[RPBE on r2SCAN+rVV10 geometries] one Pt atom on free-standing monolayer 1H-MoTe2 with one Mo vacancy (remark: the same calculation in r2SCAN+rVV10 missed its lab check): binding energy (at its deepest site, against the free atom, positive if bound) = 6.46 eV, energy relative to an adatom on the pristine sheet (at its deepest site) = -3.82 eV
[r²SCAN] amorphous InGaZnO4 (cooled at 270 K/ps), Zn atom (neighbours O at 1.89, 2.01, 2.01 and 2.14 Å; nearest metal Zn at 2.72 Å; 2.88 Å from the defect) at interstitial H (charge +1; as a hydroxyl; nearest metals In at 2.6 Å, In at 2.7 Å, In at 2.8 Å, Ga at 2.8 Å and Zn at 2.9 Å) (remark: not checked against measurements; a learned potential made the glass; includes a lasting rearrangement of the glass; without the cell's charged background, about 0.2 eV higher per unit of positive charge; with the core hole its sign may differ): initial-state Zn 1s binding-energy shift (relative to its element's mean in the defect-free film) = 0.40 eV, initial-state Zn 1s binding-energy shift (relative to the same atom without the defect) = 0.50 eV
[r²SCAN] amorphous Ga-Zn oxide (Ga:Zn = 2:1), Ga atom (bonded to 4 O; 3.19 Å from the defect) at an O vacancy holding one H (charge +1; as H on metal; the missing O was bonded to 2 Ga and 1 Zn; nearest metals Ga at 1.8 Å, Zn at 2.0 Å, Ga at 2.5 Å, Zn at 3.1 Å and Ga at 3.3 Å) (remark: such values missed their lab check; a learned potential made the glass): quadrupole coupling C_Q of ⁷¹Ga = -15.2 MHz, field-gradient asymmetry η = 0.07
[HSE06] oxygen vacancy (V_O) close to the interface between amorphous HfO2 and amorphous InGaZnO4, 2.0 Å into the amorphous InGaZnO4 from interface 2, at a site bonded to 2 Ga + 1 In + 1 Zn (remark: one site in one model; one charge is only metastable; the glass itself may hold the carrier; a nearby site is lower; a lower state of another sort isn't counted; not converged with the cell's size; a lower structure may be missing; this method missed its lab check): transition level above valence band of amorphous InGaZnO4 (+2/0) = 3.01 eV, transition level below conduction band of amorphous InGaZnO4 (+2/0) = -0.39 eV, transition level above valence band of amorphous HfO2 (+2/0) = 2.47 eV, transition level below conduction band of amorphous HfO2 (+2/0) = 3.08 eV
[rev-vdW-DF2] sublimation Al2(NEt2)2(tBu)2Cl2(s) → Al2(NEt2)2(tBu)2Cl2(g), molecular crystal, space group P-1, 1 formula unit per primitive cell, hypothetical packing copied from the Ga analogue (remark: this method missed its lab check on differences between like compounds; this functional's sublimation energies depend on the pseudopotentials): static sublimation energy (no vibrations) = 138.8 kJ/mol, sublimation enthalpy at 298 K = 135.9 kJ/mol, energy to separate the crystal into unrelaxed molecules = 140.2 kJ/mol, energy change of a free molecule on relaxing from its shape in the crystal = -1.4 kJ/mol
[RPBE//rev-vdW-DF2] MoO2Br2(a) + H(a) → MoO2Br(a) + HBr(a) step on a β-Mo2N(001) slab with both Mo and N in the terminating layer (remark: this method puts whole depositions too far uphill): reaction energy (each species adsorbed separately) = 2.07 eV
[r2SCAN+rVV10] nitrogen substituted for oxygen at the 180° domain wall on the (11-20) plane of LiNbO3 (space group R3c), the Y wall, charge -1, defect at (0.25, 0.625, 0.875) of the non-polar parent's rhombohedral cell, one defect per 82 Å² of wall (remark: not checked against measurements; the two domains differ here, though by symmetry they shouldn't; uncorrected for its images' field, which can attract the wall): binding energy to the wall (positive if they attract) = 0.186 eV, size of its energy difference between the two domains = 0.033 eV
[transition-state theory on r2SCAN+rVV10] non-crystalline Al2O3, one H2O molecule (remark: not checked against measurements; a learned potential made the glass; may hold only below about 10^-6 Pa; for the intact gas, which may also react with the glass; may be too low, as a cell with no path isn't counted; uncertain by an order of magnitude or more; a real film may be far more permeable; in some cells the gas reacts beyond the saddle, or a lower path may be missing): log10 of the permeability in mol/(m s Pa) (dilute gas, 25 °C, median from one cell) = -51.8
[PBEsol] wurtzite Al0.83Sc0.17N with Gd on 2.08% of the cation sites, stress-free, one quasi-random Al39Sc8GdN48 cell: static permittivity perpendicular to c (at fixed strain) = 9.36, static permittivity along c (at fixed strain) = 11.78
[ωB97X-D3(BJ)] gaseous SiMeBr3⁻, doublet, anion of: tribromo(methyl)silane: largest Br-Si-C angle = 103 degrees
[scalar-relativistic MP2] an isolated pair of neutral V and Pb atoms, lowest electronic state found, relative to the separate atoms (remark: not checked against measurements; lacks spin-orbit coupling, which matters here): interaction energy (1 Å apart) = 188.7 eV, interaction energy (1.1 Å apart) = 125.6 eV, interaction energy (1.2 Å apart) = 84.27 eV, interaction energy (1.3 Å apart) = 57.02 eV, interaction energy (1.4 Å apart) = 37.94 eV, interaction energy (1.5 Å apart) = 25.25 eV
[optB88-vdW//rev-vdW-DF2] surface reaction CuF(ads) → Cu(ads) + F(ads) on Cu(111) (remark: the same calculation in rev-vdW-DF2 missed its lab check): activation barrier from the adsorbed reactant = 0.18 eV, energy of the transition state relative to the gas-phase reactant = -2.26 eV